Calculated properties

We ran r²SCAN on HSE06 geometries on Sc substituting for Hf in zircon-type HfSiO₄ (charge +1, spin 1, about C1 symmetry, nucleus: O with 1 Si at 1.71 Å, 1 Sc at 2.29 Å and 1 Hf at 2.40 Å, with the most spin) (remark: a lower, rearranged state exists) and found that its ¹⁷O C_Q is -8.31 MHz and its atomic spin population (Voronoi partitioning) is 0.571 electrons.
We ran r²SCAN on HSE06 geometries on Mn substituting for Ga in β-Ga₂O₃ (charge -1, spin 5/2, on the Ga site with 6 O at a mean 2.00 Å, about Cs symmetry, nucleus: O with 3 Ga at 1.84 to 2.03 Å and 1 Mn at 2.25 Å, 2.25 Å from the atom with the most spin, mean of 3 alike) and found that its ¹⁷O C_Q is 3.62 MHz and its atomic spin population (Voronoi partitioning) is 0.048 electrons.
We ran DD-PBE0 on HSE06 geometries on Zn on Al's site next to interstitial Cu in α-Al2O3 in R-3c (charge +1, spin 1/2, about C1 symmetry, nucleus: O with 3 Al at 1.86 to 2.07 Å, 1 Cu at 1.95 Å and 1 Zn at 2.13 Å, 1.95 Å from the atom with the most spin) (remark: the sign means little, as η is near 1) and found that its ¹⁷O C_Q is 2.09 MHz.
When Ba on Hf's site next to interstitial Cu in monoclinic HfO2 in P21/c (charge +1, spin 1, about C1 symmetry, nucleus: O with 1 Cu at 1.90 Å, 2 Hf at 2.02 to 2.14 Å and 1 Ba at 2.44 Å, 1.9 Å from the atom with the most spin) is calculated with r²SCAN on HSE06 geometries, the ¹⁷O C_Q is -4.54 MHz and the atomic spin population (Voronoi partitioning) is 0.100 electrons.
We ran r²SCAN on HSE06 geometries on the Al-Al pair (Al_Ge–Al_Ge) in rutile GeO₂ in P4₂/mnm, tetragonal (charge 0, spin 1, about Cs symmetry, nucleus: O with 1 Al at 1.98 Å and 2 Ge at 1.98 to 2.04 Å, 2.86 Å from the atom with the most spin) and found that its ¹⁷O C_Q is -5.34 MHz and its atomic spin population (Voronoi partitioning) is 0.546 electrons.
When Mn on Zr's site in monoclinic ZrO2 in P21/c (charge +2, spin 1/2, about C1 symmetry, nucleus: O with 1 Mn at 2.00 Å and 3 Zr at 2.21 to 2.64 Å, 2.0 Å from the atom with the most spin) is calculated with r²SCAN on HSE06 geometries (remark: the ground state is unsure; may be spin-contaminated), the ¹⁷O C_Q is -2.88 MHz and the atomic spin population (Voronoi partitioning) is -0.074 electrons.
When Zr substituting for Mg in periclase (MgO) (charge 0, spin 1, about D4h symmetry, nucleus: O with 5 Mg at 1.98 to 2.12 Å and 1 Zr at 2.28 Å, 2.28 Å from the atom with the most spin, mean of 2 alike) is calculated with r²SCAN on HSE06 geometries, the ¹⁷O C_Q is -0.03 MHz and the atomic spin population (Voronoi partitioning) is 0.107 electrons.
When the Ga-H pair (Ga_Ti–Hᵢ) in rutile TiO₂ in P4₂/mnm, tetragonal (charge -1, spin 1/2, about C1 symmetry, nucleus: O with 3 Ti at 1.86 to 2.04 Å, 2.04 Å from the atom with the most spin) is calculated with r²SCAN on HSE06 geometries (remark: the sign means little, as η is near 1), the ¹⁷O C_Q is 1.26 MHz.
When the Mg-Sr pair (Mg_Hf–Sr_Hf) in hafnium zirconium oxide (HfZrO₄) in Pc, monoclinic (polar orthorhombic phase, Hf and Zr in alternate (001) planes, charge -1, spin 1/2, about C1 symmetry, nucleus: O with 2 Zr at 2.11 to 2.22 Å, 1 Hf at 2.18 Å, 1 Mg at 2.24 Å and 1 O at 2.40 Å, 3.14 Å from the atom with the most spin) is calculated with DD-PBE0 on HSE06 geometries (remark: this charge is never the stable one; the sign means little, as η is near 1), the ¹⁷O C_Q is -1.15 MHz.
We ran r²SCAN on HSE06 geometries on interstitial N in InGaZnO4 in P2/m (Ga and Zn ordered in rows, charge 0, spin 1/2, about Cs symmetry, nucleus: O with 2 Ga at 1.94 to 2.00 Å and 2 Zn at 1.96 Å, 2.59 Å from the atom with the most spin) and found that its ¹⁷O C_Q is 1.65 MHz and its atomic spin population (Voronoi partitioning) is 0.002 electrons.
We ran PBEsol on HSE06 geometries on the S-vacancy pair (S_O–V_Si) in α-quartz SiO₂ (charge +1, spin 1/2, about C1 symmetry, nucleus: O with 1 Si at 1.59 Å, 2.07 Å from the atom with the most spin) (remark: this charge is never the stable one; the sign means little, as η is near 1) and found that its ¹⁷O C_Q is -4.73 MHz.
When Cr substituting for In in bixbyite In₂O₃ in Ia3̄, cubic (charge +2, spin 1/2, on the In site with 6 O at a mean 2.19 Å, about C2 symmetry, nucleus: O with 1 Cr at 1.73 Å and 2 In at 2.38 to 2.49 Å, 1.73 Å from the atom with the most spin, mean of 2 alike) is calculated with r²SCAN on HSE06 geometries, the ¹⁷O C_Q is -3.01 MHz and the atomic spin population (Voronoi partitioning) is -0.079 electrons.